When YSc5Sb6 (space group C2/m) is calculated with r2SCAN+rVV10, the stiffness matrix element C46 is 19.9 GPa.

We ran DFT-r2SCAN on HoAu₄ (space group I4/m) and found that its stiffness matrix element C16 is -6.6 GPa.

We ran r2SCAN+rVV10 on silicon monoselenide (space group C2) and found that its stiffness matrix element C46 is 3.5 GPa.

When ScZn₈ (space group I4/mmm) is calculated with DFT-r2SCAN (remark: elastically unstable), the stiffness matrix element C11 is 96.2 GPa, the stiffness matrix element C12 is 101 GPa, the stiffness matrix element C13 is 68.9 GPa, the stiffness matrix element C33 is 133 GPa, the stiffness matrix element C44 is 48.7 GPa and the stiffness matrix element C66 is 33.6 GPa.

We ran DFT-r2SCAN on Pd₃Ge₄ (space group R-3m) and found that its stiffness matrix element C11 is 148 GPa, its stiffness matrix element C12 is 113 GPa, its stiffness matrix element C13 is 89.8 GPa, its stiffness matrix element C33 is 217 GPa, its stiffness matrix element C44 is 38.1 GPa and its stiffness matrix element C14 is 2.7 GPa.

We ran DFT-r2SCAN on AgIr₂S₄ (space group Fd-3m) and found that its stiffness matrix element C11 is 147 GPa, its stiffness matrix element C12 is 98.6 GPa and its stiffness matrix element C44 is 36.3 GPa.

We ran DFT-r2SCAN on Pd₃As (space group I-4) and found that its stiffness matrix element C11 is 179 GPa, its stiffness matrix element C12 is 157 GPa, its stiffness matrix element C13 is 148 GPa, its stiffness matrix element C33 is 211 GPa, its stiffness matrix element C44 is 31.4 GPa and its stiffness matrix element C66 is 36.8 GPa.

We ran r2SCAN+U on NaTiP2O7 (space group P21/c) and found that its stiffness matrix element C44 is 44.1 GPa, its stiffness matrix element C55 is 31.8 GPa, its stiffness matrix element C66 is 45.8 GPa, its stiffness matrix element C15 is 0.6 GPa, its stiffness matrix element C25 is -10.6 GPa and its stiffness matrix element C35 is -0.6 GPa.